a bilayer of GaSe-type In2SeTe (Se-In-In-Te from the bottom) on GaSe-type In2SeTe (Te-In-In-Se from the bottom) midway between AbbA BccB and AbbA CaaC stacking (stacking listed bottom to top, anions in uppercase) was studied in r²SCAN+rVV10 (remark: not checked against measurements), where its relative energy with respect to AbbA BccB stacking equals 25.08 meV per unit cell and its interlayer separation measured between the facing planes of atoms equals 3.205 Å.
a bilayer of GaSe-type Ga2SSe (Se-Ga-Ga-S from the bottom) on GaSe-type Ga2SSe (S-Ga-Ga-Se from the bottom) in AbbA AbbA stacking (stacking listed bottom to top, anions in uppercase) was studied in rev-vdW-DF2 (remark: not checked against measurements; sensitive to the choice of valence shells), where its relative energy with respect to AbbA BccB stacking equals 61.52 meV per unit cell and its interlayer separation measured between the facing planes of atoms equals 3.848 Å.
Within LDA, a bilayer of GaSe-type Ga2SSe (S-Ga-Ga-Se from the bottom) on GaSe midway between AbbA BccB and AbbA CaaC stacking (site letters run upward, cations lowercase and anions uppercase, layers constrained to equal in-plane lattice constants) (remark: not checked against measurements) is found to have a relative energy with respect to AbbA BccB stacking of 16.29 meV per unit cell, an interlayer separation measured between the facing planes of atoms of 3.183 Å and an electrostatic potential step Δφ across the slab (vacuum above minus below) of 208.4 mV.
a parallel bilayer of GaS with its upper layer shifted 5/12 of the cell's long diagonal from AbbA AbbA stacking (at +4% biaxial strain, sites lettered from the bottom, anions in capitals, AbbA BccB is at 1/3) was studied in r²SCAN+rVV10 (remark: not checked against measurements), where its relative energy with respect to AbbA BccB stacking equals 9.65 meV per unit cell, its interlayer separation measured between the facing planes of atoms equals 3.192 Å and its electrostatic potential step Δφ across the slab (vacuum above minus below) equals 2.8 mV.
Within r²SCAN+rVV10, a bilayer of GaSe-type Ga2SeTe (Se-Ga-Ga-Te from the bottom) with its upper layer shifted 1/6 of the cell's long diagonal from AbbA AbbA stacking (sites lettered from the bottom, anions in capitals, AbbA BccB is at 1/3) (remark: not checked against measurements) is found to have a relative energy with respect to AbbA BccB stacking of 48.86 meV per unit cell, an interlayer separation measured between the facing planes of atoms of 3.821 Å and an electrostatic potential step Δφ across the slab (vacuum above minus below) of 699.6 mV.